First-principles data

| crystal | case | functional | remark | result |
|---|---|---|---|---|
| Mo(CH2CHCH2)Cp(CO)2 adsorbed on Mo(110) precovered with 11.4 H per nm² | 1.75 nm² cell | r2SCAN+rVV10//rev-vdW-DF2 | the same calculation in rev-vdW-DF2 missed its lab check on clean surfaces; an adsorbed state may be short-lived | surface binding energy of the adsorbate, Eb (negative if bound) -3.87 eV |
| CF2 on wurtzite-type ZnO(10-10) bearing 3.0 singly coordinated OH, 3.0 bridging OH and 3.0 molecular H2O per nm² | coverage 0.75 per nm², intact | rev-vdW-DF2//r2SCAN+rVV10 | not checked against measurements; at best metastable, as a reacted form is lower in r2SCAN+rVV10; a bond of the surface opens | adsorption energy, negative when adsorption is favourable -1.72 eV |
| N* on clean GaAs(110) | coverage 0.74 per nm² | RPBE-D3//r2SCAN+rVV10 | the same calculation in r2SCAN+rVV10 missed its lab check; a bond of the surface opens | adsorption energy, negative when adsorption is favourable -3.27 eV; E(adsorbate/surface) − E(surface) − ½E(N2) 1.79 eV |
| EtOH adsorbed on bare θ-TaN(0001), ending in Ta | coverage 1.12 per nm², intact | r2SCAN+rVV10 | this method missed its lab check; the surface is metastable, as it has a lower form; at best metastable, as a reacted form is lower in r2SCAN+rVV10 | adsorption energy, negative when adsorption is favourable -1.20 eV |
| PCl3 on the (101) face of low-cristobalite SiO2 bearing 4.9 single silanol groups per nm² | coverage 0.61 per nm², intact | ωB97M-V//r2SCAN+rVV10 | the same calculation in r2SCAN+rVV10 missed its lab check | adsorption energy, negative when adsorption is favourable -0.48 eV |
| InMe3 adsorbed on β-Si3N4(0001) with 6.0 OH and 6.0 NH per nm² | coverage 0.67 per nm², intact | HSE06-D3//r2SCAN+rVV10 | not checked against measurements; the surface is metastable, as it has a lower form | adsorption energy, negative when adsorption is favourable -0.85 eV |
| CoH(PF3)4 adsorbed on Co/Si-terminated CoSi(100) precovered with 12.8 Si per nm² | 1.56 nm² cell | RPBE//rev-vdW-DF2 | the same calculation in rev-vdW-DF2 missed its lab check on clean surfaces | surface binding energy of the adsorbate, Eb (negative if bound) 0.28 eV; adsorption energy penalty vs. the clean surface (positive = weaker binding) -0.31 eV |
| CF2CCHCCF adsorbed on the Al-terminated θ-CuAl2(001) surface | - | optB88-vdW//rev-vdW-DF2 | the same calculation in rev-vdW-DF2 missed its lab check | surface binding energy of the adsorbate, Eb (negative if bound) -4.67 eV; formation energy relative to HF(g), CH4(g) and H2(g) 7.82 eV |
| CO adsorbed on Ru(0001) precovered with 9.8 CO per nm² | 1.02 nm² cell | optB88-vdW//rev-vdW-DF2 | the same calculation in rev-vdW-DF2 missed its lab check on clean surfaces | surface binding energy of the adsorbate, Eb (negative if bound) -1.66 eV; adsorption energy penalty vs. the clean surface (positive = weaker binding) 0.32 eV |
| pyrrole adsorbed on hydroxylated α-Al2O3(0001), with 15.3 bridging OH per nm² | coverage 0.73 per nm², intact | r2SCAN+rVV10 | not checked against measurements | adsorption energy, negative when adsorption is favourable -0.66 eV |
| CH3F adsorbed on bare TiSi2(001), Strukturbericht type C54 | coverage 0.64 per nm², intact | r2SCAN+rVV10 | not checked against measurements; the thin slab distorts; the surface is metastable, as it has a lower form | adsorption energy, negative when adsorption is favourable -0.72 eV |
| Ir(111) with adsorbed MoF6 and no other surface species or termination layer | coverage 0.98 per nm², intact | vdW-DF2 | the same calculation in r2SCAN+rVV10 missed its lab check; partly dissociated, with a bond stretched by over 18% | adsorption energy, negative when adsorption is favourable -0.20 eV |
| TiCl4 on F-capped TiN(111), one full F layer on the next layer's N sites | coverage 1.08 per nm², intact | rev-vdW-DF2 | not checked against measurements; an idealized termination | adsorption energy, negative when adsorption is favourable -0.33 eV |
| AlEt3 adsorbed on amorphous InGaZnO4 with 6.9 OH per nm² | coverage 0.86 per nm², intact | RPBE-D3//r2SCAN+rVV10 | not checked against measurements; one small patch, and a learned potential made the glass; counts from the monomer, though the vapour can be largely dimers; the surface is metastable, as it has a lower form; at best metastable, as a reacted form is lower in r2SCAN+rVV10 | adsorption energy, negative when adsorption is favourable -1.70 eV |
| CpH adsorbed on Al/Ni-terminated NiAl(110) precovered with 6.4 Al(CH3) per nm² | 0.94 nm² cell | optB88-vdW//rev-vdW-DF2 | the same calculation in rev-vdW-DF2 missed its lab check on clean surfaces | surface binding energy of the adsorbate, Eb (negative if bound) -0.37 eV |
| AlMe3 adsorbed on bare rutile TiO2(110) | coverage 0.87 per nm², intact | ωB97M-V//r2SCAN+rVV10 | not checked against measurements; partly dissociated, with a bond stretched by over 18%; depends on the slab's thickness; counts from the monomer, though the vapour can be largely dimers; at best metastable, as a reacted form is lower in r2SCAN+rVV10 | adsorption energy, negative when adsorption is favourable -1.67 eV |
| SiH3Cl on Ni/Si-terminated NiSi(111) with 2.6 preadsorbed Si atoms per nm² | 1.16 nm² cell | rev-vdW-DF2 | this method missed its lab check on clean surfaces | surface binding energy of the adsorbate, Eb (negative if bound) -0.33 eV; adsorption energy penalty vs. the clean surface (positive = weaker binding) 0.02 eV |
| cyclo[C(CH2CH3)CH2CH2CH2CH] on Ru/Si-terminated CsCl-type RuSi(110) | - | rev-vdW-DF2 | this method missed its lab check | surface binding energy of the adsorbate, Eb (negative if bound) -0.93 eV; formation energy relative to CH4(g) and H2(g) 4.95 eV |
| acetylacetone (enol) adsorbed on Si(110), with one H on each top Si atom | coverage 0.80 per nm², intact | ωB97M-V//r2SCAN+rVV10 | not checked against measurements; at best metastable, as a reacted form is lower in r2SCAN+rVV10 | adsorption energy, negative when adsorption is favourable -0.48 eV |
| CH3CN adsorbed on the (111) facet of CoSi2 with Si as the terminating layer | - | RPBE//rev-vdW-DF2 | the same calculation in rev-vdW-DF2 missed its lab check | surface binding energy of the adsorbate, Eb (negative if bound) -0.40 eV; formation energy relative to CH4(g), NH3(g) and H2(g) 3.09 eV |
| TiCl4 adsorbed on hydroxylated monoclinic ZrO2(-111), with 2.3 terminal OH, 2.3 bridging OH and 2.3 H2O per nm² | coverage 0.75 per nm², intact | HSE06-D3//r2SCAN+rVV10 | not checked against measurements; partly dissociated, with a bond stretched by over 18%; a bond of the surface opens | adsorption energy, negative when adsorption is favourable -2.74 eV |
| SiMe2Cl2 adsorbed on a free monolayer of MoS2 | coverage 0.72 per nm², intact | r2SCAN+rVV10 | not checked against measurements | adsorption energy, negative when adsorption is favourable -0.38 eV |
| CH3Cl adsorbed on Cu(111) | - | RPBE//rev-vdW-DF2 | the same calculation in rev-vdW-DF2 missed its lab check | surface binding energy of the adsorbate, Eb (negative if bound) 0.21 eV; formation energy relative to CH4(g), HCl(g) and H2(g) 1.14 eV |
| atomic Cl adsorbed on bare Si0.5Ge0.5(100), with buckled dimers (p(2×2)) | coverage 0.82 per nm² | RPBE-D3//r2SCAN+rVV10 | the same calculation in r2SCAN+rVV10 missed its lab check; one random arrangement of the alloy | adsorption energy, negative when adsorption is favourable -3.52 eV; E(adsorbate/surface) − E(surface) − ½E(Cl2) -2.23 eV |
| adsorbed TiCl4 on an unsupported WSe2 monolayer | coverage 0.66 per nm², intact | RPBE-D3//r2SCAN+rVV10 | not checked against measurements | adsorption energy, negative when adsorption is favourable -0.52 eV |
| B2H6 adsorbed on Ge(100)-(2×1), with one Cl on each dimer atom | coverage 0.78 per nm², intact | rev-vdW-DF2//r2SCAN+rVV10 | not checked against measurements | adsorption energy, negative when adsorption is favourable -0.17 eV |
| SiO adsorbed on Si-terminated tetragonal WSi2(112) | - | RPBE//rev-vdW-DF2 | the same calculation in rev-vdW-DF2 missed its lab check | surface binding energy of the adsorbate, Eb (negative if bound) -1.97 eV; formation energy relative to H2O(g), SiH4(g) and H2(g) -0.62 eV |
| MoF6 on clean β-Ga2O3(010) | coverage 0.73 per nm², intact | r2SCAN+rVV10 | not checked against measurements; partly dissociated, with a bond stretched by over 18%; the surface is metastable, as it has a lower form; at best metastable, as a reacted form is lower in r2SCAN+rVV10; a bond of the surface opens | adsorption energy, negative when adsorption is favourable -3.11 eV |
| MoCl5 adsorbed at the bare (100) facet of MgO | coverage 0.71 per nm², intact | ωB97M-V//r2SCAN+rVV10 | not checked against measurements; a bond of the surface opens | adsorption energy, negative when adsorption is favourable -2.94 eV |
| c-C(CH2CH3)CH2CH2CH2CH/Ni(111) | - | optB88-vdW//rev-vdW-DF2 | the same calculation in rev-vdW-DF2 missed its lab check | surface binding energy of the adsorbate, Eb (negative if bound) -1.07 eV; formation energy relative to CH4(g) and H2(g) 4.81 eV |
| MoF6 on chlorine-terminated monoclinic HfO2(-111) with terminal and bridging Cl densities of 2.3 and 6.9 per nm² | coverage 0.76 per nm², intact | r2SCAN+rVV10 | not checked against measurements | adsorption energy, negative when adsorption is favourable -0.33 eV |
| GaEt3 adsorbed on bare Pt(111) | coverage 0.94 per nm², intact | r2SCAN+rVV10 | this method missed its lab check; at best metastable, as a reacted form is lower in r2SCAN+rVV10 | adsorption energy, negative when adsorption is favourable -1.52 eV |